Computed values

Task: estimate the PBE0 result for 4H-zinc sulphide.
Answer: calculated widest gap near the Fermi level 4.107 eV and calculated gap between filled and empty levels 4.107 eV
Measurements on it find a band gap of 3.85 eV (4H).

Task: estimate the MS0 result for Hf substituting for Nb (site 2 of 7) in Ti3Nb13 (Amm2) (3.85% Hf).
Answer: density of states within about 0.4 eV of the Fermi level 1.431 states/eV per atom

Q: What does HSE06 give for germanium incorporated on the phosphorus sublattice (Ge_P) (site 3 of 6) in In₅Al₂NP₆ (P1, No. 1) (1 in 12)?
A: The calculated widest gap near the Fermi level is 0.687 eV and the calculated gap between filled and empty levels is 0.000 eV.

Q: What does HSE06 give for a neutral Hf-on-Te antisite (site 5 of 5) in a sheet of HfTe5 (30-atom cell) (remark: doubtful: a label or description may not fit the structure that was computed)?
A: The calculated widest gap near the Fermi level is 1.119 eV and the calculated gap between filled and empty levels is 1.119 eV.

Q: What does LDA give for a neutral indium antisite on the arsenic site (In_As) (site 7 of 7) in In₇AlPAs₇ (Pmm2, No. 25) (32-atom cell) (remark: doubtful)?
A: The net spin moment of the cell is 0.318 μB and the largest spin moment on one atom is 0.089 μB.

Q: What does r²SCAN give for Sr₄Ni₄Sn₂SiGe₅ (Cm, No. 8)?
A: The mean distance from Si to its 3 nearest neighbours is 2.422 Å and the mean distance from Ge to its 3 nearest neighbours is 2.482 Å.

Task: estimate the r²SCAN result for intermetallic Pt₃Cu₄ (R3, No. 146).
Answer: energy of formation -0.12 eV/atom

Q: What does r²SCAN give for Ba₄HfSn₃O₁₂ (barium hafnium tin oxide) (R3̄m, No. 166)?
A: The volume is 15.2 Å³/atom.

Q: What does PBEsol give for the (100) facet of HfNiSi₃ (hafnium nickel silicide) (Cmmm, No. 65) (7.7 Å film)?
A: The work function is 4.62 eV.

Task: estimate the HSE06 result for intermetallic Mg₄Co (C2/c, No. 15).
Answer: calculated band gap 0.00 eV

Task: estimate the HSE06 result for Al₆C₃N₂ (R3̄m, No. 166).
Answer: calculated widest gap near the Fermi level 0.442 eV and calculated gap between filled and empty levels 0.442 eV

Task: estimate the r²SCAN+SOC result for indium incorporated on the zinc sublattice (In_Zn) (next to 4 Te) in HgZnSeTe (P4̄m2, No. 115) (1 in 8) (remark: doubtful: it includes the strain energy of another functional's geometry).
Answer: substitution energy 0.89 eV

Task: estimate the HSE06 result for a neutral sulfur monovacancy (V_S) (site 2 of 3) in BaSbGaS₄ (P2₁/m, No. 11) (28-atom cell).
Answer: calculated widest gap near the Fermi level 2.279 eV and calculated gap between filled and empty levels 2.279 eV

Task: estimate the r²SCAN result for a neutral gold antisite on the germanium site (Au_Ge) (site 1 of 3) in Ca₂AuCu₃Ge₄ (calcium gold copper germanide) (P4̄m2, No. 115) (30-atom cell).
Answer: mean outward shift of the defect site's first shell of neighbours 0.116 Å and largest shift of a host atom 0.124 Å

Task: estimate the HSE06 result for the (112̄0) facet of InSnSb (indium tin antimonide) (P6₃mc, No. 186) (8.5 Å film).
Answer: work function 4.11 eV

Task: estimate the rev-vdW-DF2 result for Zr₃Nb₅C₄N₄ (P1, No. 1).
Answer: density of states within about 0.4 eV of the Fermi level 0.329 states/eV per atom

Task: estimate the GAM result for rhenium incorporated on the tungsten sublattice (Re_W) in beta-tungsten monoboride (1 in 14).
Answer: density of states within about 0.4 eV of the Fermi level 0.394 states/eV per atom

Task: estimate the LDA result for gallium incorporated on the gold sublattice (Ga_Au) in intermetallic CaAu₂In (Fm3̄m, No. 225) (1 in 16).
Answer: density of states within about 0.4 eV of the Fermi level 0.375 states/eV per atom

Q: What does PBEsol give for intermetallic CoFe (R3̄m, No. 166)?
A: The lattice constant a is 3.957 Å, the lattice constant c is 4.844 Å, the density is 8.705 g/cm³, the mean distance to the nearest neighbour is 2.422 Å and the mean distance from Co to its 8 nearest neighbours is 2.423 Å.
When CoFe (wairauite, Pm-3m) is measured, the density is 8.2 g/cm³.

Task: estimate the WC result for N substituting for O (site 2 of 7) in Li2Ti6O13 (C2/m) (7.69% N).
Answer: net spin moment of the cell 1 μB and largest spin moment on one atom 0.260 μB

Task: estimate the HSE06 result for the (101̄0) facet of intermetallic URhIn (P6̄2m, No. 189) (12.3 Å film).
Answer: net moment 0.82 μB/atom

Q: What does PET-OMat-S (machine-learned potential) give for a neutral Cu-on-Mn antisite in Mn2Rh9Cu (P4/mmm) (48-atom cell, from the pure elements)?
A: The defect formation energy is 0.88 eV.

Task: estimate the HSE06 result for a (010)-oriented film of Mg₂BN₂Br (about 10 Å thick, with Ga for the outermost B).
Answer: calculated band gap 3.02 eV

Task: estimate the TM result for a (0001)-oriented film of intermetallic Ag₃Cu (about 9 Å thick, with Mg for the outermost Ag).
Answer: work function 4.18 eV